Computed values

Formula, Space group, Functional, CIELAB a* − b*
Y3Zr2N4, C2/m, r²SCAN, -17.2
FeCo5Ga4, P4/mmm, r²SCAN, -2.9